First-principles data

Compound & System & Theory & Remark & Oxygen-17 quadrupolar coupling C_Q [MHz] \\
\hline
InGaZnO$_4$ (amorphous) & O atom (bonded to 1 In, 1 Ga and 1 Zn; 2.88 Å from the defect) at interstitial H (charge +1; as a hydroxyl; nearest metals In at 2.5 Å, In at 2.7 Å, In at 2.7 Å, Ga at 2.7 Å and Ga at 2.8 Å) & HSE06 on r²SCAN geometries & such values missed their lab check; a learned potential made the glass & 5.66 \\